Computed values

VMn6Ge [P4/mmm] was studied in r2SCAN meta-GGA, where its mean interband ε2 from 800 to 2500 nm equals 24.
Within r2SCAN meta-GGA, Pt3 Zr1 [P63/mmc] is found to have a mean interband ε2 from 800 to 2500 nm of 26.